1. Sn3TeO4Br2 (space group Amm2): MACE-MPA-0 (machine-learned potential) (remark: doubtful: it relaxed to a cell whose proportions differ from the given one's by over 8%) G_VRH 18.36 GPa, Young's modulus (Voigt–Reuss–Hill average) 46.83 GPa, highest Γ-point phonon frequency of the simulation cell 491.4 cm^-1, Poisson's ratio (Hill) 0.276, longitudinal acoustic velocity (polycrystalline average) 3.278 km/s, aggregate shear-wave velocity V_S 1.824 km/s
2. ZnTa2N4 (space group No. 227): r2SCAN electron effective mass 0.22 m0
3. Y3MnAl3Ge2 (space group P-62m), neutral Y vacancy, 27-atom cell, from the pure elements: r2SCAN (remark: not the ground state) E_form 2.93 eV
4. Ac2SiBr2 (space group No. 164), two-dimensional crystal, 2 layers thick: r2SCAN+D3(BJ)-ATM calculated band gap E_g 0.70 eV
5. AgCuSb(100) surface (space group No. 139), film 4.2 angstroms in thickness: r2SCAN surface energy σ 0.66 J/m2
6. RbCl3 (space group No. 166), F_Cl defect (2-fold site), with 2.08% fluorine: PBEsol calculated largest energy gap near the Fermi level 1.626 eV, calculated highest occupied to lowest unoccupied eigenvalue gap 1.626 eV
7. Pt2Ag(001) surface (space group No. 11), film 8.3 angstroms in thickness: mBEEF calculated band gap E_g 0.00 eV
8. V4Rh4Co (space group No. 139): PBEsol atomic volume 12.9 A^3/atom